K2Ho2PaS6 [C2/m, monoclinic] was studied in r²SCAN+rVV10, where its μ_Pa (excl. 4f moments) equals 0.90 Bohr magnetons. Sm5Pt2O12 [C2/m, monoclinic] was studied in r2SCAN, where its μ_Pt (excl. 4f moments) equals 0.18 Bohr magnetons. Within r2SCAN, Tm2Fe17C3 [R-3m, rhombohedral] is found to have a μ_Tm (excl. 4f moments) of -0.11 Bohr magnetons and a μ_C (excl. 4f moments) of -0.13 Bohr magnetons. Within r2SCAN, TbScGe [I4/mmm] is found to have a μ_Tb (excl. 4f moments) of 0.20 Bohr magnetons, a μ_Sc (excl. 4f moments) of 0.26 Bohr magnetons and a μ_Ge (excl. 4f moments) of -0.05 Bohr magnetons. TmZrSb [I4/mmm] was studied in r2SCAN, where its μ_Tm (excl. 4f moments) equals 0.04 Bohr magnetons and its μ_Zr (excl. 4f moments) equals 0.04 Bohr magnetons. Within r2SCAN, BaTmPuO6 [P-31c] is found to have a μ_Pu (excl. 4f moments) of 1.16 Bohr magnetons and a μ_O (excl. 4f moments) of -0.06 Bohr magnetons. Tb2Co2I [P63/mmc, hexagonal] was studied in r2SCAN, where its μ_Tb (excl. 4f moments) equals -0.08 Bohr magnetons and its μ_Co (excl. 4f moments) equals 1.66 Bohr magnetons. Within r2SCAN, PrHg [Pm-3m] is found to have a μ_Pr (excl. 4f moments) of 0.23 Bohr magnetons. NdMn3V4O12 [R-3, rhombohedral] was studied in r²SCAN+U, where its μ_Mn (excl. 4f moments) equals 3.65 Bohr magnetons. TmCo12B6 [R-3m] was studied in r2SCAN, where its μ_Tm (excl. 4f moments) equals -0.09 Bohr magnetons and its μ_B (excl. 4f moments) equals -0.06 Bohr magnetons. Tm2CuB4O10 [P21/c, monoclinic] was studied in r²SCAN+U, where its μ_Cu (excl. 4f moments) equals 0.71 Bohr magnetons. Within r²SCAN+U+rVV10, CsSmMnBr6 [P312] is found to have a μ_Mn (excl. 4f moments) of 4.57 Bohr magnetons. Within r²SCAN+rVV10, Er5CoSb2 [Pnma, orthorhombic] is found to have a μ_Co (excl. 4f moments) of 0.48 Bohr magnetons. ErCrO4 [I4122, tetragonal] was studied in r²SCAN+U, where its μ_Cr (excl. 4f moments) equals 0.80 Bohr magnetons. K3Nd3PaS8 [R-3m] was studied in r²SCAN+rVV10, where its μ_Pa (excl. 4f moments) equals 0.90 Bohr magnetons. pyrochlore Er2Mn2O7 was studied in r²SCAN+U, where its μ_Mn (excl. 4f moments) equals 2.70 Bohr magnetons. NdFe12B6 [R-3m] was studied in r2SCAN, where its μ_Nd (excl. 4f moments) equals -0.18 Bohr magnetons and its μ_B (excl. 4f moments) equals -0.19 Bohr magnetons. DyPaMoO6 [P42nm] was studied in r2SCAN, where its μ_Pa (excl. 4f moments) equals 0.08 Bohr magnetons and its μ_Mo (excl. 4f moments) equals 1.04 Bohr magnetons. Within r2SCAN, Tb2Fe17C3 [R-3m] is found to have a μ_Tb (excl. 4f moments) of -0.11 Bohr magnetons and a μ_C (excl. 4f moments) of -0.14 Bohr magnetons. Within r²SCAN+U, Sr2HoMoO6 [P21/c] is found to have a μ_Mo (excl. 4f moments) of 0.54 Bohr magnetons. Within r2SCAN, SmCo9Si4 [I4/mcm, tetragonal] is found to have a μ_Sm (excl. 4f moments) of -0.06 Bohr magnetons and a μ_Si (excl. 4f moments) of -0.05 Bohr magnetons. NdFe2Si2 [I4/mmm, tetragonal] was studied in r2SCAN, where its μ_Fe (excl. 4f moments) equals 2.66 Bohr magnetons and its μ_Si (excl. 4f moments) equals -0.07 Bohr magnetons. Within r²SCAN+U, perovskite NdTiO3 is found to have a μ_Ti (excl. 4f moments) of 0.68 Bohr magnetons. pyrochlore Tm2Mn2O7 was studied in r²SCAN+U, where its μ_Mn (excl. 4f moments) equals 2.69 Bohr magnetons.